Calculated properties

Calculations on scandium sesquitelluride (space group Immm) with r2SCAN+rVV10 yield a B/G ratio of 1.40, a longitudinal speed of sound of 3.83 km s⁻¹, a transverse sound velocity of 2.32 km s⁻¹, an average elastic wave velocity vm of 2.56 km s⁻¹, a Debye temperature TD of 245 K and a minimum lattice thermal conductivity of 0.49 W/(m·K).
With r2SCAN meta-GGA, we obtain for Sr3GeO5 (space group P4/ncc) a B/G ratio of 1.26, a longitudinal speed of sound of 4.71 km s⁻¹, a transverse sound velocity of 2.93 km s⁻¹, an average elastic wave velocity vm of 3.23 km s⁻¹, a Debye temperature TD of 386 K and a minimum lattice thermal conductivity of 0.95 W/(m·K).
Calculations on magnesium silicon diphosphide (space group Pna21) with r2SCAN meta-GGA yield a B/G ratio of 2.11, a longitudinal speed of sound of 7.52 km s⁻¹, a transverse sound velocity of 4.05 km s⁻¹, an average elastic wave velocity vm of 4.53 km s⁻¹, a Debye temperature TD of 489 K and a minimum lattice thermal conductivity of 1.1 W/(m·K).
Calculations on D023 Ag3Mg with r2SCAN meta-GGA (remark: metallic, and in good metals electrons carry most of the heat) yield a B/G ratio of 2.69, a longitudinal speed of sound of 4.00 km s⁻¹, a transverse sound velocity of 1.99 km s⁻¹, an average elastic wave velocity vm of 2.23 km s⁻¹, a Debye temperature TD of 257 K and a minimum lattice thermal conductivity of 0.66 W/(m·K).
With r2SCAN meta-GGA, we obtain for BaZnGa2Si (space group Imm2) (remark: metallic, and in good metals electrons carry most of the heat) a B/G ratio of 1.43, a longitudinal speed of sound of 4.49 km s⁻¹, a transverse sound velocity of 2.70 km s⁻¹, an average elastic wave velocity vm of 2.99 km s⁻¹, a Debye temperature TD of 320 K and a minimum lattice thermal conductivity of 0.71 W/(m·K).
With r2SCAN meta-GGA, we obtain for Ga8Cu3W2 (space group I-43d) (remark: metallic, and in good metals electrons carry most of the heat) a B/G ratio of 1.95, a longitudinal speed of sound of 4.88 km s⁻¹, a transverse sound velocity of 2.69 km s⁻¹, an average elastic wave velocity vm of 3.00 km s⁻¹, a Debye temperature TD of 352 K and a minimum lattice thermal conductivity of 0.89 W/(m·K).
With r2SCAN+rVV10, we obtain for Ba2CaSnTe4 (space group P2/m) a B/G ratio of 1.78, a longitudinal speed of sound of 3.54 km s⁻¹, a transverse sound velocity of 2.00 km s⁻¹, an average elastic wave velocity vm of 2.23 km s⁻¹, a Debye temperature TD of 198 K and a minimum lattice thermal conductivity of 0.37 W/(m·K).
With r2SCAN+U, we obtain for Sn3MnBa4O12 (space group Im-3m) a B/G ratio of 1.50, a longitudinal speed of sound of 6.54 km s⁻¹, a transverse sound velocity of 3.88 km s⁻¹, an average elastic wave velocity vm of 4.30 km s⁻¹, a Debye temperature TD of 537 K and a minimum lattice thermal conductivity of 1.4 W/(m·K).
With r2SCAN+rVV10, we obtain for Bi3GaSe6 (space group Cmc21) a B/G ratio of 3.02, a longitudinal speed of sound of 3.23 km s⁻¹, a transverse sound velocity of 1.55 km s⁻¹, an average elastic wave velocity vm of 1.74 km s⁻¹, a Debye temperature TD of 171 K and a minimum lattice thermal conductivity of 0.38 W/(m·K).
Calculations on LaPdZn2Al (space group Imm2) with r2SCAN meta-GGA (remark: metallic, and in good metals electrons carry most of the heat) yield a B/G ratio of 4.32, a longitudinal speed of sound of 4.05 km s⁻¹, a transverse sound velocity of 1.70 km s⁻¹, an average elastic wave velocity vm of 1.93 km s⁻¹, a Debye temperature TD of 212 K and a minimum lattice thermal conductivity of 0.57 W/(m·K).
With r2SCAN+U, we obtain for BiCrO3 (space group R3c) a B/G ratio of 1.80, a longitudinal speed of sound of 5.30 km s⁻¹, a transverse sound velocity of 2.99 km s⁻¹, an average elastic wave velocity vm of 3.33 km s⁻¹, a Debye temperature TD of 433 K and a minimum lattice thermal conductivity of 1.2 W/(m·K).
With r2SCAN meta-GGA, we obtain for CsCl-type strontium monosulfide a B/G ratio of 2.35, a longitudinal speed of sound of 4.66 km s⁻¹, a transverse sound velocity of 2.43 km s⁻¹, an average elastic wave velocity vm of 2.72 km s⁻¹, a Debye temperature TD of 279 K and a minimum lattice thermal conductivity of 0.63 W/(m·K).
With r2SCAN meta-GGA, we obtain for Ir3RhCa2Ge4 (space group P-4m2) (remark: metallic, and in good metals electrons carry most of the heat) a B/G ratio of 3.63, a longitudinal speed of sound of 4.50 km s⁻¹, a transverse sound velocity of 2.02 km s⁻¹, an average elastic wave velocity vm of 2.28 km s⁻¹, a Debye temperature TD of 259 K and a minimum lattice thermal conductivity of 0.69 W/(m·K).
With r2SCAN meta-GGA, we obtain for Rh2MoMg (space group P4/mmm) (remark: metallic, and in good metals electrons carry most of the heat) a B/G ratio of 1.83, a longitudinal speed of sound of 5.77 km s⁻¹, a transverse sound velocity of 3.25 km s⁻¹, an average elastic wave velocity vm of 3.61 km s⁻¹, a Debye temperature TD of 440 K and a minimum lattice thermal conductivity of 1.1 W/(m·K).
With r2SCAN meta-GGA, we obtain for AlY5Si5 (space group Cmcm) (remark: metallic, and in good metals electrons carry most of the heat) a B/G ratio of 1.44, a longitudinal speed of sound of 6.37 km s⁻¹, a transverse sound velocity of 3.83 km s⁻¹, an average elastic wave velocity vm of 4.23 km s⁻¹, a Debye temperature TD of 456 K and a minimum lattice thermal conductivity of 1.0 W/(m·K).
With r2SCAN meta-GGA, we obtain for Zr3O3N2 (space group Cm) a B/G ratio of 2.53, a longitudinal speed of sound of 7.45 km s⁻¹, a transverse sound velocity of 3.79 km s⁻¹, an average elastic wave velocity vm of 4.25 km s⁻¹, a Debye temperature TD of 520 K and a minimum lattice thermal conductivity of 1.4 W/(m·K).
With r2SCAN meta-GGA, we obtain for Al3Y5La (space group P-62m) (remark: metallic, and in good metals electrons carry most of the heat) a B/G ratio of 1.67, a longitudinal speed of sound of 4.62 km s⁻¹, a transverse sound velocity of 2.66 km s⁻¹, an average elastic wave velocity vm of 2.96 km s⁻¹, a Debye temperature TD of 293 K and a minimum lattice thermal conductivity of 0.61 W/(m·K).
With r2SCAN+rVV10, we obtain for Bi2Ba6SbP (space group P21/c) a B/G ratio of 2.54, a longitudinal speed of sound of 2.78 km s⁻¹, a transverse sound velocity of 1.41 km s⁻¹, an average elastic wave velocity vm of 1.59 km s⁻¹, a Debye temperature TD of 132 K and a minimum lattice thermal conductivity of 0.24 W/(m·K).
Calculations on NpCs2Br6 (space group Fm-3m) with r2SCAN+rVV10 yield a B/G ratio of 1.98, a longitudinal speed of sound of 2.25 km s⁻¹, a transverse sound velocity of 1.24 km s⁻¹, an average elastic wave velocity vm of 1.38 km s⁻¹, a Debye temperature TD of 124 K and a minimum lattice thermal conductivity of 0.24 W/(m·K).
Calculations on HfW2O8 (space group P213) with r2SCAN meta-GGA yield a B/G ratio of 2.98, a longitudinal speed of sound of 5.06 km s⁻¹, a transverse sound velocity of 2.43 km s⁻¹, an average elastic wave velocity vm of 2.74 km s⁻¹, a Debye temperature TD of 314 K and a minimum lattice thermal conductivity of 0.82 W/(m·K).
Calculations on ZrHf2As2 (space group P4/mbm) with r2SCAN meta-GGA (remark: metallic, and in good metals electrons carry most of the heat) yield a B/G ratio of 1.87, a longitudinal speed of sound of 4.78 km s⁻¹, a transverse sound velocity of 2.67 km s⁻¹, an average elastic wave velocity vm of 2.97 km s⁻¹, a Debye temperature TD of 332 K and a minimum lattice thermal conductivity of 0.79 W/(m·K).
With r2SCAN+rVV10, we obtain for C11H9CuIN3O (space group P-1) a B/G ratio of 3.27, a longitudinal speed of sound of 2.85 km s⁻¹, a transverse sound velocity of 1.33 km s⁻¹, an average elastic wave velocity vm of 1.50 km s⁻¹, a Debye temperature TD of 196 K and a minimum lattice thermal conductivity of 0.59 W/(m·K).
With r2SCAN meta-GGA, we obtain for Sc3Ru3Ge2P (space group P-62m) (remark: metallic, and in good metals electrons carry most of the heat) a B/G ratio of 1.63, a longitudinal speed of sound of 6.43 km s⁻¹, a transverse sound velocity of 3.73 km s⁻¹, an average elastic wave velocity vm of 4.14 km s⁻¹, a Debye temperature TD of 493 K and a minimum lattice thermal conductivity of 1.2 W/(m·K).
With r2SCAN+rVV10, we obtain for germanium ditelluride (space group Fdd2) a B/G ratio of 1.82, a longitudinal speed of sound of 2.49 km s⁻¹, a transverse sound velocity of 1.40 km s⁻¹, an average elastic wave velocity vm of 1.56 km s⁻¹, a Debye temperature TD of 140 K and a minimum lattice thermal conductivity of 0.27 W/(m·K).